First-principles data

compound, symmetry, system, method, remark, result
"Si: the Si(001) surface with 1 B, 1 P and 1 H added, and 1 Si removed, structure 84df16", -, -, r2SCAN, -, E − E_initial -1.53 eV
Bi2ClF5, Immm, -, r2SCAN, -, formation enthalpy -2.3 eV atom⁻¹
KZr2S2, R-3m, nonmagnetic calculation, r2SCAN, -, density 4.10 g/cm³; E_coh 4.98 eV atom⁻¹; electronic DOS g(EF) 0.756 per eV per atom
"MoS2: monolayer MoS2 with 2 C and 2 H added, and 2 S removed, structure d21174", -, -, our DFT code (PBEsol), -, E − E_initial -0.22 eV
"CdTe, doped with 10^16.8 cm⁻³ As, grown at 1000 °C with anion share 0.27", -, -, HSE (33% exact exchange) defect energies in mass action, -, log₁₀ of the valence-band hole concentration in cm⁻³ 16.79; log10 of the solubility limit in cm⁻³ 19.34; chemical potential excess over saturation -1.12 eV
BiZnO2Cl, P21/m, -, HSE06, -, calculated minimum direct band gap 5.08 eV
NaBiNi2O6, P312, -, r2SCAN, -, maximum on-site magnetic moment 1.56 μ_B; magnetization 0.00 T; energy of the lowest non-ferromagnetic order relative to the ferromagnetic state -4 meV per magnetic atom
NaLuSe2, R-3m, -, HSE06, -, calculated minimum direct band gap 3.91 eV
InGa(BO3)2, P312, -, r²SCAN+rVV10, -, density 5.24 g/cm³; decomposition energy (negative if stable) 76 meV/atom; E_coh 5.84 eV atom⁻¹
silicon containing 2×10¹³ aluminum atoms/cm³ and strained by +0.315%, -, -, VASP (PBEsol), -, dopant ionization energy 41.2 meV; √⟨r²⟩ 2.64 nm
SrHI, P4/nmm, -, r2SCAN, -, net magnetization 0.0 μB/atom
CrCo3, Pm-3m, nonmagnetic calculation, PBE, -, density 9.02 g/cm³; E_coh 4.74 eV atom⁻¹; electronic DOS g(EF) 1.39 per eV per atom
Rb2Al2Si3O10, Fdd2, -, r2SCAN, -, density 2.98 g/cm³; decomposition energy (negative if stable) 14 meV/atom; E_coh 6.03 eV atom⁻¹
HgU2O7, C2/m, "gap: HSE06, wavelength: 589, thickness: 500", HSE06 (with PBE's spin-orbit coupling added), -, calculated band gap indirectness with SOC (E_dir − Eg) 0.34 eV
Li4TeI2, P-3m1, -, r²SCAN+rVV10, -, density 3.56 g/cm³; decomposition energy (negative if stable) 80 meV/atom; E_coh 2.90 eV atom⁻¹
RbNa2BaH5, Amm2, -, r2SCAN, -, density 2.81 g/cm³; E_coh 2.21 eV atom⁻¹
YbNi4As2, P4_2/mnm, -, r2SCAN, -, formation enthalpy -0.6 eV atom⁻¹
ordered ZnTe0.5Se0.5, P-4m2, -, HSE06+D3, -, volume 25 Å³ per atom
ThIrSn, P-62m, (11-21) surface, PET-MAD, -, "transition-state energy for N2 dissociation (MLIP energies and geometries) 0.29 eV; non-dissociative N2 adsorption energy for structures optimised and evaluated with a machine-learning interatomic potential -0.72 eV; N2 dissociation final-state energy EFS (adjacent fragments, ML potential energies and geometries) -0.71 eV"
Cl/Si3/CH3 at an electron density of 1.2×10¹³ cm⁻², -, -, "Our DFT code (LDA, rigid bands)", -, energy-gap Stark shift 11 meV; capacitance equivalent thickness 1.58 nm
KRh2P2, I4/mmm, -, vdW-DF3-opt2, -, net magnetization 0.0 μB/atom
CrB-type ThIr, -, -, r2SCAN, -, net magnetization 0.0 μB/atom
B2S2O9, C2, "scheme: MBD, parts: layers", HSE06+TS (on r²SCAN+D4's structures), -, HSE06+TS exfoliation energy 13.0 meV Å⁻²
Pd2Pt4Si3, C2/m, -, r2SCAN, -, calculated energy gap 0.0 eV
ScThAsTe2, Cmcm, (130) surface, r2SCAN, -, non-dissociative H2 adsorption energy with the r2SCAN functional -0.18 eV
three-coordinate F in the HfO2 layer of a HfO2 (3 nm)/SiO2 (1.6 nm) gate stack with an interface dipole of +0.2 V, -, -, "VASP (PBEsol, Makov-Payne)", -, binding energy Eb 0.000 eV; log10 Vt shift (mV) -0.388; log10 gate leakage (A/cm^2) -5.00; log₁₀ of the random telegraph noise (RTN) in µV 2.23
PbTiO4, P2/c, -, HSE06, -, calculated minimum direct band gap 3.34 eV
Na3MoO4Cl, P4/nmm, "element: Na, temperature: 600, vacancies: 2", "PET-MAD, by classical dynamics", an upper limit, log10 Na self-diffusivity (or upper limit) in MD simulations with a universal machine-learned force field at T = 600 K and 2% Na-site vacancy concentration -7.26 cm²/s; log σ_ion (or upper bound) for Na from uMLIP MD at T = 600 K and 2% Na-site vacancy concentration -2.55 S/cm
PtRhF5, P2/c, -, r2SCAN, -, formation enthalpy -1.5 eV atom⁻¹
CaHfPd2, P4/mmm, -, r2SCAN, -, density 8.85 g/cm³; decomposition energy (negative if stable) -11 meV/atom; E_coh 4.87 eV atom⁻¹; electronic DOS g(EF) 0.57 per eV per atom
CaUCoSi6, P4mm, -, r2SCAN, -, maximum on-site magnetic moment 1.98 μ_B; magnetization 0.00 T; absolute spin polarisation at the Fermi level 0.0 %; energy of the lowest non-ferromagnetic order relative to the ferromagnetic state -70 meV per magnetic atom
TlCu4Ga3Cl16, C222, -, PBE0, -, volume 28 Å³ per atom